First-principles data

We ran DFT-r2SCAN on TlPaO₄ in I4₁/a, No. 88 and found that its magnetic moment is 0.00 μB/atom.

When BiMn3(IO3)(SeO3)7 in P1 is calculated with DFT-HSE06, the computed least direct gap is 2.08 eV, the density is 4.19 g/cm³ and the energy above competing phases is 40 meV/atom.

We ran r2SCAN+rVV10 on TlAsO₃ in R-3, No. 148 and found that its density is 6.95 g/cm³, its energy above competing phases is -30 meV/atom and its cohesive energy is 4.05 eV/atom.

When ScNbGe2 in Pmn21 is calculated with r2SCAN+rVV10, the volume is 17.4 Å³/atom.

We ran G0W0 from r2SCAN on AlP in P4/nmm and found that its computed least direct gap by G0W0 with spin-orbit coupling is 1.79 eV and its computed excess of the least direct gap over the band gap by G0W0 with spin-orbit coupling is 0.15 eV.

When CoCu7Al6 in R-3m is calculated with DFT-r2SCAN, the density is 6.37 g/cm³, the energy above competing phases is 25 meV/atom, the cohesive energy is 4.08 eV/atom and the states at Fermi level is 0.26 per eV per atom.

We ran r2SCAN+rVV10 on a (011) slab of MgCoGa₄ in Pmma, No. 51 (spin polarization neglected) and found that its work function is 3.89 eV.

When BaAgMnAlS4 in I-4 is calculated with DFT-HSE06, the largest atomic moment is 4.34 μB, the magnetisation is 0.00 T and the lead of parallel spins over the best other order is -8 meV per magnetic atom.

We ran DFT-r2SCAN on IrGe₂ in Fm-3m, No. 225 and found that its formation energy is -0.22 eV/atom.

When Li₂SrO₂ in Pnma, No. 62 is calculated with an estimate of Ce³⁺'s light (r2SCAN+U ΔSCF and a learned potential's force constants, scaled to measurement), the estimated energy of Ce³⁺'s 5d-4f emission is 2.54 eV.

When MnO(PO₄) in Pnma, No. 62 is calculated with r2SCAN+U, the density is 3.58 g/cm³ and the energy above competing phases is 165 meV/atom.

We ran DFT-r2SCAN on a (101) slab of PbCe₂ThGe₄O₁₆ in C222, No. 21 (on: anion) and found that its adsorption energy of H on an anion is -1.93 eV.